Computed values

bare rutile TiO2(110), ordered monolayer of the sulfonic acid C12H26O3S (R-SO3H → RSO3* + H*, R = dodecyl, H* on a surface anion) by rev-vdW-DF2 (remark: not checked against measurements; sensitive to the slab's thickness; a small difference, which magnifies errors) => reaction energy per added molecule (on going from 2.61 to 3.49 per nm², negative if favourable) -2.3 eV